wz-ZnO with a cation-site Cd concentration of 8.33% ((0001) film, biaxial strain ε = -3%, one quasi-random cation arrangement in a Zn₄₄Cd₄O₄₈ cell) was studied in r²SCAN (remark: the same calculation in r2SCAN+rVV10 missed its lab check), where its optical permittivity perpendicular to c equals 4.50 and its optical permittivity along c equals 4.74.